- Fe3Al2Si3 [P-1], Pd replacing Al (Pd_Al) (13-fold site), 1 out of 8: DFT (PBEsol) substitution energy 1.21 eV
- La6SbBi5 [C2/m]: r2SCAN meta-GGA (remark: doubtful: it includes the strain energy of another functional's geometry) formation energy -1.35 eV/atom
- In4P3As [Pmm2], Ge replacing As (Ge_As), 1 out of 4: PET-OMat-S (machine-learned potential) substitution energy 1.18 eV
- Mn2PdNi9 [P4/mmm]: SevenNet-l3i5 (machine-learned potential) shear modulus (Hill average) 65.96 GPa, Young's modulus (Hill average) 175.4 GPa, elastic constant C11 229.3 GPa, elastic constant C12 151.9 GPa, elastic constant C13 142.6 GPa, elastic constant C33 214.2 GPa